Simulation summary

PbWO$_4$ (lead(II) tungstate) (Cmcm) by PBEsol (remark: doubtful: two programs disagree under PBEsol) => energy relative to the I41/a structure 39.67 meV/atom